Computed values

rev-vdW-DF2 predicts that the reaction WBr5(g) + 5/2 HCHO(g) → W(s) + 5/2 CO(g) + 5 HBr(g) (remark: this method missed its lab check, putting depositions too far uphill) has a ZPE-uncorrected reaction energy (electronic energies only) of 1.95 eV, a ΔrG at 200 °C, pi = 1 bar for every gas of -1.08 eV, a ΔrG at 300 °C, pi = 1 bar for every gas of -1.61 eV and a ΔrG at 400 °C, pi = 1 bar for every gas of -2.14 eV.
optB88-vdW//rev-vdW-DF2 gives the reaction Ru(PhEt)(chd)(g) + O3(g) → Ru(s) + PhEt(g) + C6H6(g) + O2(g) + H2O(g) (PhEt: ethylbenzene, chd: 1,3-cyclohexadiene) (remark: this method missed its lab check, putting depositions too far uphill) a ZPE-uncorrected reaction energy (electronic energies only) of -4.86 eV, a ΔrG at 200 °C, pi = 1 bar for every gas of -6.45 eV, a ΔrG at 300 °C, pi = 1 bar for every gas of -6.78 eV and a ΔrG at 400 °C, pi = 1 bar for every gas of -7.10 eV.